Simulation summary

According to BEEF-vdW, MnFe9CoPt (I4/mmm) (I4/mmm order with 100% unlike pairs) (remark: doubtful: it includes the strain energy of another functional's geometry) has an energy relative to the P4mm order of -4.004 meV/atom.
At the HSE06 level, Mg2Sr2SiGe (Pmma) (remark: doubtful: it includes the strain energy of another functional's geometry) shows an energy relative to the P4mm order of -0.101 meV/atom.
According to LAK, TaNbWMo (P4/nmm) (remark: doubtful: it includes the strain energy of another functional's geometry) has an energy relative to the P4mm order of 1.810 meV/atom.
According to PBEsol, Tl2Ag2SeS (Ima2) has an energy relative to the P4mm order of 0.170 meV/atom.
According to PET-MAD-S 1.6 (machine-learned potential), WV2ZrN2 (Pmma) has an energy relative to the P4mm order of -50.03 meV/atom.
According to rSCAN, Na2KCsTe2 (I-4m2) (remark: doubtful: it includes the strain energy of another functional's geometry) has an energy relative to the P4mm order of -4.319 meV/atom.
According to HSE06, CuAgCo2 (Cm) (remark: doubtful: it includes the strain energy of another functional's geometry) has an energy relative to the P4mm order of -30.85 meV/atom.
According to r²SCAN50, AlYSc2N4 (Cmm2) (remark: doubtful: it includes the strain energy of another functional's geometry) has an energy relative to the P4mm order of -36.06 meV/atom.
At the PBEsol level, K2Mg2SbBi (P21/m) shows an energy relative to the P4mm order of -0.338 meV/atom.
At the PBEsol level, Ga2Al2Co2Mn (P-4m2) (remark: doubtful) shows an energy relative to the P4mm order of -1.617 meV/atom.
At the MACE-MPA-0 (machine-learned potential) level, FeCo2Ir2ZnGa2 (P-4m2) shows an energy relative to the P4mm order of -10.05 meV/atom.
According to r2SCAN, AuPtTaMg (P4/nmm) (remark: doubtful) has an energy relative to the P4mm order of 16.93 meV/atom.
At the OFR2 level, Ag2Sr2SeTeF2 (Cm) (remark: doubtful: it includes the strain energy of another functional's geometry) shows an energy relative to the P4mm order of 3.069 meV/atom.